clinopyroxene NaFeGe2O6: calculated and measured properties

Curie-Weiss temperature: calculated: r2SCAN+U -94 K | lab: -135 K (pyroxene, monoclinic C2/c, powder, Curie-Weiss fit above 100 K, SQUID magnetometry)